Q: What does DFT (PBE) give for Mn<sub>12</sub>Tb<sub>2</sub>P<sub>7</sub> in No. 174?
A: The formation energy from the elements is -0.71 eV per atom.

Task: estimate the r²SCAN+D3(BJ)-ATM result for InOH in No. 70.
Answer: formation energy from the elements -0.89 eV per atom

Task: estimate the MACE-MPA-0 (machine-learned potential) result for NiCoPd<sub>2</sub> in No. 156.
Answer: formation energy from the elements 0.06 eV per atom

Q: What does DFT (r2SCAN) give for a sheet of Ta3NbSe8 (remark: doubtful: it includes the strain energy of another functional's geometry)?
A: The formation energy from the elements is -0.89 eV per atom.

Task: estimate the DFT (PBEsol) result for Y2Pt2BiSb in R3m.
Answer: formation energy from the elements -1.14 eV per atom

Q: What does DFT (r2SCAN) give for Te<sub>2</sub>MoO<sub>9</sub> in No. 65 (remark: doubtful: it includes the strain energy of another functional's geometry)?
A: The formation energy from the elements is -1.30 eV per atom.

Task: estimate the MACE-MPA-0 (machine-learned potential) result for CdTi in No. 129.
Answer: formation energy from the elements -0.06 eV per atom

Q: What does PET-OMat-S (machine-learned potential) give for PbSnGe2 in P3m1?
A: The formation energy from the elements is 0.15 eV per atom.

Q: What does DFT (r2SCAN) give for LaBaLiTeO<sub>6</sub> in No. 216 (remark: doubtful)?
A: The formation energy from the elements is -2.49 eV per atom.

Q: What does PET-OMAD-S (machine-learned potential) give for BiGa<sub>2</sub>Cl in No. 187 (remark: doubtful: it includes the strain energy of another functional's geometry)?
A: The formation energy from the elements is -0.16 eV per atom.

Task: estimate the SCAN result for SnSi<sub>2</sub> in No. 191 (remark: doubtful: it includes the strain energy of another functional's geometry).
Answer: formation energy from the elements 0.61 eV per atom

Q: What does DFT (PBE) give for ordered Sn<sub>0.5</sub>Ge<sub>0.5</sub> in No. 186?
A: The formation energy from the elements is 0.04 eV per atom.

Task: estimate the DFT (r2SCAN) result for ordered KTa<sub>0.5</sub>Nb<sub>0.5</sub>O<sub>3</sub> in No. 25 (remark: doubtful: it includes the strain energy of another functional's geometry).
Answer: formation energy from the elements -2.86 eV per atom

Q: What does SevenNet-l3i5 (machine-learned potential) give for Sb<sub>2</sub>Fe<sub>2</sub>P<sub>3</sub>Cl<sub>3</sub> in No. 25 (remark: doubtful: it relaxed to a cell whose proportions differ from the given one's by over 8%)?
A: The formation energy from the elements is -0.09 eV per atom.

Task: estimate the DFT (PBE) result for ReMoC<sub>2</sub>S<sub>2</sub> in No. 10.
Answer: formation energy from the elements 0.49 eV per atom

Task: estimate the DFT-LDA result for MoHfO<sub>5</sub> in No. 12 (86% unlike-species pairs, Cm ordering) (remark: doubtful: it includes the strain energy of another functional's geometry).
Answer: formation energy from the elements -2.94 eV per atom

Q: What does DFT (PBEsol) give for ordered Sn<sub>0.5</sub>Ge<sub>0.25</sub>Si<sub>0.25</sub>O<sub>2</sub> in No. 35?
A: The formation energy from the elements is -1.93 eV per atom.

Q: What does LAK give for Cs2Pb2Br3I3 in Cmmm (remark: doubtful: it includes the strain energy of another functional's geometry)?
A: The formation energy from the elements is -1.49 eV per atom.

Q: What does DFT (PBE) give for GaCu<sub>6</sub>Ni<sub>3</sub>Pd<sub>4</sub> in No. 146?
A: The formation energy from the elements is -0.08 eV per atom.

Task: estimate the DFT (r2SCAN) result for A15 trivanadium silicide in No. 223.
Answer: formation energy from the elements -0.50 eV per atom
Measurements on it find a formation enthalpy of -150.62 kJ/mol, or -0.39028 eV/atom (298 K).

Q: What does DFT-LDA give for Al<sub>2</sub>Ga<sub>3</sub>InN<sub>6</sub> in No. 8?
A: The formation energy from the elements is -0.98 eV per atom.

Q: What does DFT-LDA give for Sb<sub>2</sub>Sr<sub>2</sub>CaZn<sub>2</sub>O<sub>8</sub> in No. 139 (remark: doubtful: it includes the strain energy of another functional's geometry)?
A: The formation energy from the elements is -2.23 eV per atom.

Q: What does MACE-MPA-0 (machine-learned potential) give for Fe<sub>2</sub>CaTe<sub>4</sub> in No. 74 (remark: doubtful: it relaxed to a cell whose proportions differ from the given one's by over 8%)?
A: The formation energy from the elements is -0.26 eV per atom.

Q: What does rVV10 give for ordered W<sub>0.5</sub>Mo<sub>0.5</sub>Te<sub>2</sub> in No. 187?
A: The formation energy from the elements is -0.08 eV per atom.